Computed values

crystal & symmetry & system & functional & remark & calculated bandgap [eV] & experimental value \\
\hline
AlInN$_{2}$ & P$\bar{4}$m2, no. 115 & P = 1.5 GPa & HSE06@PBE & - & 2.30 & Al0.5In0.5N (alloy, wurtzite, P63mc): optical gap = 2.56 eV (film, sputtered on sapphire, degenerate n-type 10^20-10^21 cm-3, Burstein-Moss shifted) \\
SeF4 & P21 & - & HSE06+D3(BJ) & doubtful: this method may have relaxed the cell to another structure than the given one & 6.47 & - \\
Cd$_{2}$K$_{2}$F$_{4}$BrCl & I4mm, no. 107 & - & DFT (r2SCAN) & - & 3.71 & - \\
CuHg2GaS4 & I-42m & - & hybrid DFT (HSE06) & - & 1.11 & - \\
Ge5SSeTe3 & R3m, rhombohedral & - & hybrid DFT (HSE06) & - & 0.75 & - \\
Ga$_{2}$Hg$_{2}$Sr & I4/mmm, no. 139 & - & HSE12s & - & 0.00 & - \\
AlIn$_{5}$Sb$_{3}$As$_{3}$ & P3m1, no. 156 & - & SCAN & - & 0.00 & - \\
SiO2 & Pbca & - & hybrid DFT (HSE06) & - & 8.02 & SiO2 (amorphous, fused silica): band gap = 9.0 eV (298 K) \\
HfSiO$_{4}$ & I4$_{1}$/amd, no. 141 & P = 15 GPa & DFT (PBEsol) & - & 5.66 & HfSiO4 (amorphous) at ambient pressure: band gap = 6.0 eV \\
Tl$_{2}$AgNaS$_{2}$Se$_{2}$ & C2, no. 5 & - & r²SCAN0 & - & 1.71 & - \\
Ir2Si & Fm-3m & - & SCAN & - & 0.00 & - \\
zinc-blende MnN & F$\bar{4}$3m, no. 216 & - & hybrid DFT (HSE06) & - & 0.40 & - \\